Computed values

## layered hexagonal AlN (P63/mmc), started as P63/mmc
DFT (PBEsol) results
bulk modulus: 208 GPa
observed: AlN (wurtzite, P63mc): bulk modulus = 210 GPa (300 K, adiabatic, derived from single-crystal stiffnesses)

## ordered Sn₀.₅Si₀.₅O₂ (No. 65), constrained to the SnGeO₄ lattice
r2SCAN meta-GGA results
bulk modulus: 174 GPa

## SiGe (P3m1)
DFT-LDA results
bulk modulus: 86 GPa

## In4As3Sb (Pmm2)
PET-OMat-S (machine-learned potential) results
bulk modulus: 45 GPa

## VZr₃B₄ (No. 6)
PET-OMat-S (machine-learned potential) results
bulk modulus: 179 GPa

## V₂Zr (No. 227), constrained to the ZrFe₂ lattice
SevenNet-0 (machine-learned potential) results
bulk modulus: 223 GPa

## L10 FeNi (No. 123)
PET-OMat-S (machine-learned potential) results
bulk modulus: 171 GPa

## Pt₃Pd₃CoMn (No. 25)
SevenNet-l3i5 (machine-learned potential) results
bulk modulus: 190 GPa

## Ti2MoAlC2 (P63mc)
PET-OMat-S (machine-learned potential) results
bulk modulus: 178 GPa

## Cr₄C₃N (No. 221)
DFT (PBEsol) results
remark: not the ground state
bulk modulus: 286 GPa

## Mg₂GeSnO₆ (No. 146)
rigid-ion Morse (force field) results
bulk modulus: 165 GPa

## Hf₄CN₂ (No. 139)
SevenNet-0 (machine-learned potential) results
bulk modulus: 208 GPa

## AlNaSi (No. 129)
SevenNet-l3i5 (machine-learned potential) results
bulk modulus: 32 GPa

## CrZrN₂ (No. 123)
MACE-MPA-0 (machine-learned potential) results
bulk modulus: 218 GPa

## AlLu₂ScO₆ (No. 187)
DFT (PBE) results
bulk modulus: 166 GPa

## GaIn₂N₃ (No. 44)
PET-MAD-S 1.6 (machine-learned potential) results
bulk modulus: 151 GPa